Computed values

amorphous InGaZnO4, O atom (bonded to 1 Ga and 2 Zn; 2.96 Å from the defect) at an O vacancy holding one H (charge -1; as H on metal; the missing O was bonded to 3 In and 1 Zn; nearest metals Zn at 1.6 Å, In at 1.9 Å, In at 2.4 Å, In at 2.4 Å and Ga at 3.5 Å) by r2SCAN (remark: not checked against measurements; a learned potential made the glass; metals trap two of the electrons, and in HSE06 such forms are almost never as stable as charge +1; without the cell's charged background, about 0.2 eV higher per unit of positive charge; with the core hole its sign may differ) -> initial-state O 1s binding-energy shift (relative to its element's mean in the defect-free film) 0.17 eV, initial-state O 1s binding-energy shift (relative to the same atom without the defect) -0.20 eV
amorphous ternary oxide containing gallium and zinc in a mole ratio of 2 to 1, O atom (bonded to 3 Ga; to 2 Ga and 1 Zn without the defect; 3.40 Å from the defect) at an O vacancy holding one H (charge -1; as H on metal; the missing O was bonded to 2 Ga and 1 Zn; nearest metals Ga at 1.3 Å, Ga at 2.0 Å, Zn at 2.1 Å, Ga at 3.1 Å and Ga at 3.3 Å) by r2SCAN (remark: not checked against measurements; a learned potential made the glass; metals trap two of the electrons, and in HSE06 such forms are almost never as stable as charge +1; without the cell's charged background, about 0.2 eV higher per unit of positive charge; with the core hole its sign may differ) -> initial-state O 1s binding-energy shift (relative to its element's mean in the defect-free film) 0.43 eV, initial-state O 1s binding-energy shift (relative to the same atom without the defect) -0.45 eV